DFT results

r²SCAN-D4/SMD//B3LYP-D4 gives HO2⁻-induced Al–O scission in Al(OH)2(H2O)-OAl(OH)2(H2O) (a cluster mimicking Al2O3) in aqueous medium via a pathway that preserves the reagent's O–O bond (microsolvated by 3 extra waters, 1 mol/L etchant, metal binds the entering ligand first) (remark: this method missed its lab check; the metal has fewer neighbors than in many solids, so may react far more easily than its film; the metal may hold too few waters; ωB97M-V's barriers on metals are below measured ones; forms with a further bridge, which can be much lower, were left out) an effective activation Gibbs energy at 25 °C (maximum rise above the lowest preceding minimum, reactants included) of 46.6 kJ/mol and a lg(k/s⁻¹) per bond from Eyring theory at 25 °C and c(etchant) = 1 mol/L of 4.6.

r2SCAN meta-GGA gives MgCd [Pmma] (r2SCAN structure, axes b < a < c) a G/A (ballistic) across (111) of 0.605 ×10¹⁵ S/m².

ωB97M-V//PBE0-D3(BJ) predicts that the gas-phase reaction W(NtBu)2I2 → W(NtBu)2I + I has a reaction enthalpy for bond cleavage at 298 K of 294.5 kJ/mol, a reaction Gibbs free energy at 298 K and 1 bar of 248 kJ/mol, a reaction Gibbs free energy at 500 K and 1 bar of 216 kJ/mol and a reaction Gibbs free energy at 700 K and 1 bar of 183 kJ/mol.

rev-vdW-DF2//r²SCAN+rVV10 gives the etch step CF4(g) → CF3 (on 1 Ni and 1 O) + F (on 1 Ni) (CF4 breaking its C-F bond) on clean (100) surface of NiO (surface area of 1.38 nm² per cell) (remark: not checked against measurements; its electronic state is in doubt; no Hubbard U) a reaction barrier with respect to the adsorbed reactant of 2.11 eV, a transition-state energy relative to the separated reactants of 1.94 eV, an E_b,rev of 2.14 eV and an overall barrier (largest rise from any state to a later one) of 2.11 eV.